Computed values

Ti2Se3 in P21/m
functional: MACE-MPA-0 (machine-learned potential)
formation energy: -1.19 eV/atom

MgZnO2 in #12, pressurized to 4 GPa
functional: PBEsol+D3
calculated band gap: 2.32 eV
expt.: Mg0.5Zn0.5O (alloy): band gap = 4.5 eV (film)

In4BPAs4 in #44
functional: PET-MAD-S 1.6 (machine-learned potential)
formation energy: -0.12 eV/atom

C5N4 in #161, shear strain of +2.25% between the [1-100] and [11-20] directions
functional: HSE06+D3
calculated smallest direct gap: 7.643 eV
energy relative to the unstrained cell: 0.223 meV/atom
shear stress: 0.166 GPa

C12H10Cl2ZnN2O4 in P-1, -3% uniaxial strain along [100]
functional: rVV10
volume: 10.2 Å³/atom

AuS in #225
functional: PBEsol+D3(BJ)
formation energy: 0.02 eV/atom

CsPrS2 in #166, pressurized to 1 GPa
functional: PBEsol
remark: doubtful
density of states within about 0.2 eV of the Fermi level: 1.609 states/eV per atom

GaAl3P2Sb2 in #38
functional: r2SCAN+D3(BJ)
remark: doubtful
static dielectric constant: 11.5